Calculated properties

Crystal  Case  Method  Transition level above valence band (+1/0) [eV]
tetragonal rutile tin dioxide  N at the O position complexed with Nb at the Sn position  PBE0  1.79